With PBEsol on r2SCAN+rVV10 geometries, we obtain for Zn on the Ga site at the 180° domain boundary on the (10-10) plane in wurtzite GaN (the zigzag inversion boundary IDB*, charge -1, one defect per 99 Å² of wall) (remark: not checked against measurements; uncorrected for its images' field, which can attract the wall) an Eb to the domain wall (positive if attractive) of 0.053 eV and an absolute energy difference between the two domains of 0.000 eV.
Calculations on the reaction O-H* + InCp → O-In* + CpH (InCp = (cyclopentadienyl)indium) at a full inhibitor layer of (dimethylamino)trimethylsilane (bound by SiMe3(NMe2) + H* → SiC3H9* + C2H7N; 2.8 per nm²), less one molecule per cell, on a-SiO2 with a surface OH coverage of 4.1 per nm² (1.45 nm² cell, gas at 10 Pa) with transition-state theory on rev-vdW-DF2//r2SCAN+rVV10 (remark: not checked against measurements; one patch of a glass that a learned potential made; the slab has a lower form; with estimated vibrations) yield an Arrhenius activation energy of the reaction from the adsorbed state at 250 °C of 0.73 eV, a log10(k/s⁻¹) from the adsorbed state at 250 °C of 5.8, a lg(k_rev/s⁻¹), T = 250 °C of 7.7, an Ea,des of the gaseous product at 250 °C (Arrhenius) of 0.38 eV, a log10 k in s⁻¹ for the product desorption step at 250 °C of 12.1 and a log10 γ (γ = reaction probability per collision) at 250 °C of -6.2.
Calculations on C on Si's site in 4H-SiC [P63mc] (4H polytype, charge 0, C3v symmetry, local vibrational mode: the 2nd highest of 3, 2-fold degenerate, in a phonon gap) with r²SCAN yield a fraction of the mode's kinetic energy on one C atom 1.67 Å from the defect C atom of 0.20, an E_kin(atom)/E_kin(mode) for C at 1.68 Å from the defect's C (higher ratio of 2 such atoms) of 0.20, a mode KE fraction on a C neighbor at 1.68 Å from the defect C (lower value of 2 such neighbors) of 0.18, a KE(defect C)/KE(mode) of 0.15 and a fraction of the mode's kinetic energy on one C atom 1.69 Å from the defect C atom of 0.03.
With ωB97X-D3(BJ), we obtain for gaseous Fe(allyl)2⁺ (quartet, rearranged, cation of: bis(allyl)iron) a minimum Fe-C distance of 2.132 angstrom.
Calculations on SiCl2OH* → SiClOH* + Cl* on Ru/Si-terminated RuSi(110) with the CsCl structure with optB88-vdW//rev-vdW-DF2 (remark: the same calculation in rev-vdW-DF2 missed its lab check) yield a barrier height from the adsorbed reactant to the transition state of 0.65 eV.
Calculations on the gas-phase reaction SnH3(iPr) → SnH2 + C3H8 with transition-state theory on CCSD(T)//PBE0-D3(BJ) (remark: not checked against measurements) yield a decadic logarithm of k∞ in s⁻¹ at a temperature of 200 °C of -9.3, a decadic logarithm of k∞ in s⁻¹ at a temperature of 300 °C of -5.3 and a decadic logarithm of k∞ in s⁻¹ at a temperature of 400 °C of -2.5.
With r²SCAN, we obtain for an H atom (of a hydroxyl; nearest O at 0.970 and 2.62 Å; its O has In at 2.18 Å (which has 5 O), In at 2.20 Å (6 O)) at interstitial H (charge +1; as a hydroxyl; nearest metals In at 2.6 Å, In at 2.6 Å, Ga at 2.8 Å, Zn at 3.4 Å and In at 3.5 Å) in amorphous InGaZnO4 with a low mass density of 4.75 g cm⁻³ (remark: such values missed their lab check, which had only other elements; a learned potential made the glass) a quadrupolar coupling C_Q(²H) of 0.292 MHz and an EFG asymmetry parameter η of 0.03.
With transition-state theory on rev-vdW-DF2//r2SCAN+rVV10, we obtain for MoO2Cl2 adsorbed on a full inhibitor layer of ethanol (bound by EtOH + OH* → C2H5O* + H2O; 4.1 per nm²), less one molecule per cell, on a-TiO2 with a surface OH coverage of 4.1 per nm² (1.46 nm² cell) (remark: not checked against measurements; one patch of a glass that a learned potential made; with estimated vibrations) a molecular desorption activation energy from the local Arrhenius slope at 400 °C of 1.18 eV, a 250 °C rate constant for desorption as the intact molecule, as log10(k/s⁻¹) of 6.5, a 400 °C rate constant for desorption as the intact molecule, as log10(k/s⁻¹) of 9.0 and a 550 °C rate constant for desorption as the intact molecule, as log10(k/s⁻¹) of 10.6.
With rev-vdW-DF2//r2SCAN+rVV10, we obtain for the reaction O-[C4H12NSi]* + Hf(OtBu)4 → O-Hf(OtBu)3* + [C4H12NSi]OtBu (Hf(OtBu)4 = tetrakis(tert-butoxo)hafnium) at a full inhibitor layer of bis(dimethylamino)dimethylsilane (bound by SiMe2(NMe2)2 + H* → SiC4H12N* + C2H7N; 1.7 per nm²), less one molecule per cell, on a-HfO2 with a surface OH coverage of 6.7 per nm² (1.19 nm² cell) (remark: not checked against measurements; crowded by its periodic images; from a constrained structure, not a true saddle; one patch of a glass that a learned potential made) a transition-state energy relative to the adsorbed state of 1.41 eV.
Calculations on the reaction [C4H4N]* + Mo(CO)6 → [C4H4N]Mo(CO)5* + CO at a full inhibitor layer of pyrrole (bound by pyrrole → C4H4N* + ½ H2; 4.7 per nm²), less one molecule per cell, on bare W(110) surface (1.48 nm² cell) with optB88-vdW//r2SCAN+rVV10 (remark: not checked against measurements; from a constrained structure, not a true saddle) yield an ETS relative to the separated reactants of 2.55 eV and a transition-state energy relative to the adsorbed state of 3.55 eV.
Calculations on an adlayer of CH3C on Co(0001) (0.85 nm² cell) with r2SCAN+rVV10//rev-vdW-DF2 (remark: not checked against measurements; its magnetic state may differ from rev-vdW-DF2's) yield an adsorbate formation energy averaged over the layer, 3.5 nm⁻², with chemical potentials set by CH4(g) and H2(g) of 1.79 eV, an adsorbate formation energy averaged over the layer, 4.7 nm⁻², with chemical potentials set by CH4(g) and H2(g) of 1.77 eV, an adsorbate formation energy averaged over the layer, 5.9 nm⁻², with chemical potentials set by CH4(g) and H2(g) of 1.81 eV, an adsorbate formation energy averaged over the layer, 7.1 nm⁻², with chemical potentials set by CH4(g) and H2(g) of 1.83 eV, an adsorbate formation energy averaged over the layer, 8.2 nm⁻², with chemical potentials set by CH4(g) and H2(g) of 1.87 eV and an adsorbate formation energy averaged over the layer, 9.4 nm⁻², with chemical potentials set by CH4(g) and H2(g) of 2.01 eV.
Calculations on the dissociative attachment process e + YH3 → H⁻ + YH2 in the gas phase with B2GP-PLYP-D3(BJ)//ωB97X-D3(BJ) (remark: not checked against measurements) yield a thermochemical threshold at 0 K of 2.45 eV.
Calculations on the point defect Ta_B in cubic BN (neutral, 2 unpaired electrons, 1e20 defects/cm³) with PBEsol (partly with r2SCAN force constants) + T-matrix and Boltzmann transport (remark: the same calculation in r2SCAN missed its lab check; leaves out scattering by the defect's spin or reorientation; rough, as a distortion around the defect is nearly unstable; the force constants are rough) yield a kL (T = 200 K) of 353 W/m-K, a kL (T = 400 K) of 288 W/m-K and a kL (T = 600 K) of 246 W/m-K.
With B3LYP-D4/C-PCM with no outer waters, we obtain for aqueous [Cd(C2H2N3)(H2O)5]⁺ (octahedral, singlet, ligand bound by 1 ring N; ligand, in any protonation state: 1,2,4-triazole) a distance from the most positive H to its bonded O atom of 0.971 angstrom, a zero-point vibrational energy of 442.8 kJ/mol and a number of atoms directly bonded to the cadmium atom of 6.
With PBEsol ΔSCF on r2SCAN geometries, we obtain for Mo on W's site in 2H-WS2 [P63/mmc] (2H polytype, at the measured lattice, charge 0, atom: S with 1 Mo at 2.40 Å and 2 W at 2.40 Å, 2.4 Å from the defect) (remark: such values missed their lab check, which had only other elements) a S 2p core-level shift relative to the perfect crystal of -0.05 eV.
With r2SCAN+rVV10, we obtain for the band of the scissor of GeH2 bonded to two Si (2 modes per cell) at the reacting site before the step H* + H* → H2(g) (with one atom from each of two neighbouring top atoms that aren't dimerised (GeH-H and GeH-H); each site atom also has an outer H) on Si(001)-(2×1):H surface (2.4 nm² cell) a min. harmonic freq. in the band of 838 1/cm, a harmonic wavenumber of the highest mode in the band of 856 1/cm, a harmonic frequency (E ⊥ surface) of 856 1/cm and a harmonic vibrational wavenumber for polarisation in the surface plane of 838 1/cm.